Computed values

We ran SCAN+rVV10 on a (11-20)-oriented surface of MgPbSnS3 (space group P3m1) (9.9 Å slab) (remark: doubtful: it includes the strain energy of another functional's geometry) and found that its surface energy per unit area is 0.5 J m-2. When Zr5Ge3 (space group P63/mcm) is calculated with HSE06, the density of states N(E) averaged over approximately EF ± 0.4 eV is 0.357 states/eV per atom. We ran PBEsol on CsSnBiI5Br (space group Cc) and found that its mean nearest-neighbour (NN) distance of bromine for a coordination number of 2 is 2.914 Å and its mean nearest-neighbour (NN) distance of iodine for a coordination number of 2 is 3.147 Å. We ran OFR2 on bismuth incorporated on the niobium sublattice (Bi_Nb) (6-fold site) in NbSeO5 (space group P1) (substitution level 1/4) (remark: doubtful: it includes the strain energy of another functional's geometry) and found that its ΔE_sub is 7.1 eV. When Co3Si (space group I4/mcm) is calculated with HSE06, the theoretical band gap Eg is 0.0 eV. Experimentally, Co3Si (phase not stated) has a band gap of 0 eV (metallic, no gap). We ran r2SCAN+rVV10 on Ti4O7 (space group P-1) and found that its density of states N(E) averaged over approximately EF ± 0.4 eV is 0.479 states/eV per atom, its electron spin polarization in an energy window around EF is 50.69 % and its maximum local spin moment is 0.432 μ_B. We ran PBEsol on a (101)-oriented surface of Mg4NbRh5 (space group P4/mmm) (12.2 Å slab) and found that its vacuum work function is 3.9 eV. We ran HSE03 on Ti2VFe (space group P4/mmm) and found that its theoretical band gap Eg is 0.0 eV.